Simulation summary

crystal & symmetry & case & method & remark & total spin magnetic moment of the cell [μB] & largest single-site spin moment (m_max) [μB] \\
\hline
CuC2N3 & Cmcm & point defect Se_{N} (next to 1 C), 1-in-24 replacement & r²SCAN & - & 1 & 0.238 \\
spinel Ni2GeO4 & - & point defect Br_{O}, 1-in-16 replacement & WC & - & 15.04 & 1.550 \\
magnesium hafnium tin oxide Mg2HfSnO6 & R3 & neutral point defect Va_{Sn}, periodic cell with 40 atoms & MS-PBEl & - & 4 & 0.634 \\
Cs2SnCl2I2 & I4/mmm & neutral point defect Sn_{I}, periodic cell with 35 atoms & WC & - & 3 & 1.810 \\
Cu2PtC6N8H6 & P-3m1 & point defect Zn_{Cu}, 1-in-6 replacement & LDA+U & - & 0.950 & 0.112 \\
thortveitite-type In2Si2O7 & - & point defect Pb_{In}, 1-in-6 replacement & r²SCAN & - & 1 & 0.209 \\
magnesium cobalt oxide MgCo3O6 & C2/m & point defect Ni_{Co} (site 1 of 2), 1-in-9 replacement & HSE & - & 2 & 1.122 \\
Sn2GeSi3N8 & R3m & point defect In_{Sn} (6-fold site), 1-in-4 replacement & GGA-PBEsol & doubtful: the moment doesn't fit the electron count, so bands are partly filled on this k-mesh & 0.885 & 0.108 \\
RbTlC2O6 & R-3 & neutral point defect H_{i}, periodic cell with 30 atoms & r²SCAN & - & 1 & 0.243 \\
wolframite-type ScNbO4 & P2/c & point defect Gd_{Nb}, 1-in-4 replacement & r²SCAN & - & 5 & 6.663 \\
Zr3GeO8 & I-42m & point defect La_{Zr} (4-fold site), 1-in-6 replacement & GGA-PBEsol & - & 0.978 & 0.100 \\
HfCl2Br2 & P2/c & point defect Bi_{Hf}, 1-in-6 replacement & MS-B86bl & - & 0.999 & 0.170 \\